Ba4IrBr4 [C2/m] was studied in r²SCAN+rVV10, where its average Bader volume of Ba equals 29.4 Å^3, its average Bader volume of Ir equals 44.2 Å^3 and its average Bader volume of Br equals 39.4 Å^3. Within r2SCAN, Sc4HfZr3N8 [R-3m, No. 166] is found to have an average Bader volume of Sc of 8.9 Å^3, an average Bader volume of Hf of 10.9 Å^3, an average Bader volume of Zr of 11.1 Å^3 and an average Bader volume of N of 13.3 Å^3. La2Zr2O5Se2 [I4/mmm, No. 139] was studied in r2SCAN, where its average Bader volume of La equals 18.8 Å^3, its average Bader volume of Zr equals 11.2 Å^3, its average Bader volume of O equals 16.7 Å^3 and its average Bader volume of Se equals 29.1 Å^3. Fe3NiAl4 [P4/mmm, No. 123] was studied in r2SCAN, where its average Bader volume of Fe equals 16.3 Å^3, its average Bader volume of Ni equals 17.9 Å^3 and its average Bader volume of Al equals 8.5 Å^3. Within r2SCAN, Y7Zn3 [Amm2, No. 38] is found to have an average Bader volume of Y of 24.0 Å^3 and an average Bader volume of Zn of 32.3 Å^3. Within r2SCAN, LaNiRuAs2 [P4/nmm, No. 129] is found to have an average Bader volume of La of 20.2 Å^3, an average Bader volume of Ni of 13.2 Å^3, an average Bader volume of Ru of 17.9 Å^3 and an average Bader volume of As of 18.4 Å^3. RbNdTe2 [R-3m, No. 166] was studied in r²SCAN+rVV10, where its average Bader volume of Rb equals 29.8 Å^3, its average Bader volume of Nd equals 21.7 Å^3 and its average Bader volume of Te equals 52.0 Å^3. Ta2AlC MAX phase [P63/mmc, No. 194] was studied in r2SCAN, where its average Bader volume of Ta equals 15.0 Å^3, its average Bader volume of Al equals 16.2 Å^3 and its average Bader volume of C equals 10.8 Å^3. CsRbBe2As2 [Cm, No. 8] was studied in r²SCAN+rVV10, where its average Bader volume of Cs equals 36.7 Å^3, its average Bader volume of Rb equals 29.8 Å^3, its average Bader volume of Be equals 3.2 Å^3 and its average Bader volume of As equals 45.7 Å^3. Within r2SCAN, Cu2Al2Se3S [C2, No. 5] is found to have an average Bader volume of Cu of 14.9 Å^3, an average Bader volume of Al of 6.1 Å^3, an average Bader volume of Se of 32.0 Å^3 and an average Bader volume of S of 28.0 Å^3. Mg2(O2)F5 [Cmmm, No. 65] was studied in r2SCAN, where its average Bader volume of Mg equals 4.5 Å^3, its average Bader volume of O equals 9.8 Å^3 and its average Bader volume of F equals 14.0 Å^3. Within r2SCAN, Rh7Te [Fm-3m] is found to have an average Bader volume of Rh of 14.3 Å^3 and an average Bader volume of Te of 15.7 Å^3. Within r²SCAN+rVV10, FrSeH [I4/m, No. 87] is found to have an average Bader volume of Fr of 41.3 Å^3, an average Bader volume of H of 7.0 Å^3 and an average Bader volume of Se of 39.3 Å^3. Within r²SCAN+rVV10, NbTe4Br [C2/c] is found to have an average Bader volume of Nb of 14.5 Å^3, an average Bader volume of Te of 34.0 Å^3 and an average Bader volume of Br of 33.4 Å^3. ZrPt2Al4 [Pnma, No. 62] was studied in r2SCAN, where its average Bader volume of Zr equals 15.5 Å^3, its average Bader volume of Pt equals 34.1 Å^3 and its average Bader volume of Al equals 8.0 Å^3. Within r2SCAN, Sc2CoNi3 [R-3m, No. 166] is found to have an average Bader volume of Sc of 10.7 Å^3, an average Bader volume of Co of 14.8 Å^3 and an average Bader volume of Ni of 14.9 Å^3.